crystal  system  method  remark  result
IrCl2_ads + H_ads → IrCl_ads + HCl_ads over IrSi(011) with Si termination (cell axes b < a < c)  -  rev-vdW-DF2  this method puts whole depositions too far uphill  energy of reaction with all species adsorbed separately 0.85 eV
conversion of the ring species cyclo[CH(O)CH2CHCHCHCHCH2CH]* to cyclo[C(O)CH2CHCHCHCHCH2CH]* with release of H* onto Cu(111)  -  rev-vdW-DF2  not checked against measurements  energy of reaction with all species adsorbed separately -0.34 eV
CHCHNH2(a) → CHCHNH(a) + H(a) on the Si-terminated (111) face of NiSi2  -  r²SCAN+rVV10//rev-vdW-DF2  not checked against measurements  energy of reaction with all species adsorbed separately -0.54 eV
reaction RuCp(CO)2* → Ru(CO)2* + (Cp)* on Ru(10-15)  -  optB88-vdW//rev-vdW-DF2  this method puts whole depositions too far uphill  energy of reaction with all species adsorbed separately -0.24 eV
bare Mo(110)  reaction TaCl5 → TaCl4* + Cl* at a full inhibitor layer of aniline (bound by aniline → C6H6N* + ½ H2; 2.6 per nm²), 1.54 nm² cell  r²SCAN+rVV10  not checked against measurements; the inhibitors move aside, over an unknown barrier  energy of the adsorbed products relative to the separated reactants -0.27 eV
non-crystalline SiO2 with 4.1 surface OH groups per square nanometer  reaction [C4H12NSi]* + Ru(chd)(CO)3 → [C4H12NSi]Ru(chd)(CO)2* + CO (Ru(chd)(CO)3 = tricarbonyl(1,3-cyclohexadiene)ruthenium) at a full inhibitor layer of bis(dimethylamino)dimethylsilane (bound by SiMe2(NMe2)2 + H* → SiC4H12N* + C2H7N; 2.1 per nm²), lateral cell area: 1.45 nm²  HSE06-D3(BJ)//r²SCAN+rVV10  not checked against measurements; one patch of a glass that a learned potential made; the slab has a lower form  energy of the adsorbed products relative to the separated reactants 0.73 eV
clean GaAs (110)  reaction In(CH3)3(g) → In(CH3)2* + CH3* (dissociative adsorption; In(CH3)2 goes to the As atom and CH3 to the Ga atom) at two top atoms that surface each other across a trough (bare Ga and bare As), 1.35 nm² slab cell  RPBE//r²SCAN+rVV10  not checked against measurements  reaction energy relative to the separated reactants -0.16 eV
Ru(C2H5)F4* → RuF4* + C2H5* on Al-terminated RuAl(100)  -  RPBE//rev-vdW-DF2  this method puts whole depositions too far uphill  energy of reaction with all species adsorbed separately -0.17 eV
SiF2CH3(ads) → CH3(ads) + SiF2(ads) on Ir(111)  -  RPBE//rev-vdW-DF2  not checked against measurements  energy of reaction with all species adsorbed separately -0.14 eV
decomposition of chemisorbed or physisorbed TiBr2 to surface-bound TiBr and Br on N/Ti-terminated TiN(100)  -  optB88-vdW//rev-vdW-DF2  this method puts whole depositions too far uphill  energy of reaction with all species adsorbed separately 1.32 eV
H-covered Si0.75Ge0.25(001) 2×1 surface, epitaxially strained by −1.0% to match Si  reaction H* + H* → H2(g) (recombinative desorption) at the two atoms of one dimer (Si-H and Ge-H), 2.36 nm² slab cell  RPBE//r²SCAN+rVV10  not checked against measurements; one random arrangement of the alloy; other bonds change too; the surface rearranged as it relaxed  overall reaction energy, products separated 1.33 eV; E_rxn, adsorbed final state, no desorption 1.35 eV; energy cost of desorbing the gaseous product from the surface -0.03 eV
clean W(110) surface  reaction HfCl4 → HfCl3* + Cl* at a full inhibitor layer of 3-hexyne (bound by hexyne → C6H9* + ½ H2; 3.4 per nm²), less one molecule per cell,, lateral cell area: 1.48 nm²  optB88-vdW//r²SCAN+rVV10  not checked against measurements  energy of the adsorbed products relative to the separated reactants -1.71 eV
otherwise hydrogen-covered silicon (001)-(2×1) surface  reaction AsH2* + H* → AsH* + H2(g) (elimination from an adsorbed fragment; the group's H leaves with the other site's H, and its As atom bonds to that site) at the two atoms of one dimer (Si-AsH2 and Si-H), 2.36 nm² slab cell  HSE06-D3(BJ)//r²SCAN+rVV10 with a ωB97M-V cluster correction  not checked against measurements  overall reaction energy, products separated 1.08 eV; E_rxn, adsorbed final state, no desorption 1.00 eV; energy cost of desorbing the gaseous product from the surface 0.08 eV
reaction H2O* + O* → 2 OH* on Al-terminated θ-CuAl2(001)  -  optB88-vdW//rev-vdW-DF2  not checked against measurements  energy of reaction with all species adsorbed separately -0.25 eV
organosilicate glass (SiCOH) with CH2 as a quarter of its bridges (modelled as Si32C16O48H32)  reaction Si-C + H2O → Si-OH + H-C of one molecule with one Si-C bond, at one 1.84 Å bond picked for a low transition state, with the attacked Si bonded to 2 O and 2 C, and the leaving C to 2 H and 2 Si at angles of 105°, 113° and 122° to the bond  PBE0-D3(BJ) on r²SCAN+rVV10 geometries  the same calculation in r2SCAN+rVV10 missed its lab check on reaction energies; the glass is a bond-switching model  ΔE_rxn (vs. free molecule + empty glass, negative = favourable) -0.49 eV
dissociation of adsorbed CH3CH2CHC into adsorbed CH3CHCHC and H on Ni/Si-terminated NiSi(010) (b < a < c setting)  -  rev-vdW-DF2  not checked against measurements  energy of reaction with all species adsorbed separately -0.24 eV
fluorinated ZnO(10-10) in the wurtzite structure, 11.9×10¹⁴ F/cm²  ligand transfer F* + Al(C2H5)3 → C2H5* + AlF(C2H5)2, which hands C2H5 to a top Zn atom (originally bonded to 4 F and 1 O), lateral cell area of 1.34 nm²  HSE06-D3(BJ)//r²SCAN+rVV10  not checked against measurements; the surface is metastable, as it has a lower form  ΔEr from isolated reactants to desorbed products -0.50 eV
reaction N2H4* + Cl* → NH2NH* + HCl* on Rh(111) precovered with 4.0 Cl per nm²  simulation cell of 1.01 nm² in the surface plane  RPBE//rev-vdW-DF2  not checked against measurements; an adsorbed state may be short-lived  energy of reaction with all species adsorbed separately 0.94 eV
elementary step SiCl2F* + * → SiCl2* + F* on tetragonal WSi2(112) with Si termination  -  optB88-vdW//rev-vdW-DF2  not checked against measurements  energy of reaction with all species adsorbed separately -0.21 eV
the reaction Al(CH3)2F* → Al(CH3)2* + F* on Al/Ir-terminated IrAl(110)  -  RPBE//rev-vdW-DF2  this method puts whole depositions too far uphill  energy of reaction with all species adsorbed separately 0.88 eV
amorphous phase of LaAlO3  reaction La-O + NH3 → La-NH2 + H-O of one molecule with one La-O bond, single typical site, bond length 2.45 Å, first shell of target La: 6 O, of leaving O: 1 Al and 3 La, angles to the bond at O: 99°, 112°, 121°  r²SCAN on r²SCAN+rVV10 geometries  the same calculation in r2SCAN+rVV10 missed its lab check on reaction energies; a learned potential made the glass; other bonds change too; the search is unsure in glasses with a metal; the attacked bond doesn't fully break  ΔE_rxn (vs. free molecule + empty glass, negative = favourable) 1.97 eV
cyclo[CCCHCHCH]* → CHCHCCCH* on the Co/Si-terminated (100) surface of CoSi  -  r²SCAN+rVV10//rev-vdW-DF2  not checked against measurements; the slab's lower magnetic state isn't used  energy of reaction with all species adsorbed separately 0.00 eV
decomposition of chemisorbed or physisorbed AlClI to surface-bound AlCl and I on Al/Rh-terminated RhAl(110)  -  r²SCAN+rVV10//rev-vdW-DF2  this method puts whole depositions too far uphill; a pose with a barely broken bond is lower  energy of reaction with all species adsorbed separately -0.71 eV
loss of one H atom from adsorbed CH3CH to the Pt(111) surface, leaving CH2CH* and H*  -  RPBE//rev-vdW-DF2  not checked against measurements  energy of reaction with all species adsorbed separately -0.04 eV